formula  symmetry  case  theory  result
Rh2ZnSn4  R-3m  -  r²SCAN  lattice constant a 4.334 Å; lattice constant c 26.84 Å; density 8.509 g/cm³; mean distance to the nearest neighbour 2.648 Å; shortest distance between two atoms 2.565 Å
Ta2W2Se7Te  #6  Fe-for-Ta substitution (next to 5 Se and 1 Te), 1-in-4 replacement  r²SCAN+rVV10  lattice constant a 5.864 Å; lattice constant b 3.385 Å; lattice constant c 13.18 Å; mean distance from the doped site to its 6 nearest neighbours 2.556 Å; change in volume per atom -1.213 %
UCo3  #166  Nb-for-U substitution (20-fold site), dopant: Nb, 11.1%  r²SCAN  lattice constant a 4.713 Å; lattice constant c 23.80 Å; mean distance from the doped site to its 20 nearest neighbours 2.970 Å; change in volume per atom -0.902 %
TaV3Te8  #187  Sb-for-Te substitution (site 4 of 4), 1-in-24 replacement  r²SCAN+D3(BJ)  lattice constant a 3.659 Å; lattice constant c 27.01 Å; mean distance from the doped site to its 3 nearest neighbours 2.788 Å; change in volume per atom 0.452 %